Sr3Zr2O7 [Cmcm], (100) surface / DFT-r2SCAN / surface energy σ 0.88 J m⁻²
Sn<sub>5</sub>Co<sub>2</sub>Pr<sub>4</sub> [C2/m, monoclinic] / DFT-r2SCAN / average volume per atom 25.7 A^3/atom
NiPtF6 [R-3] / DFT-r2SCAN / r2SCAN BTE mean free path Λ<sub>50</sub> at 50% thermal conductivity accumulation at 300 K 38.1 nm / relative weight of four-phonon processes in the scattering of heat-conducting phonons at 300 K (r2SCAN Boltzmann transport) 7.3 %
InBiS<sub>2</sub> [Pmc2<sub>1</sub>, orthorhombic] / HSE06 with spin-orbit coupling / calculated bandgap 0.07 eV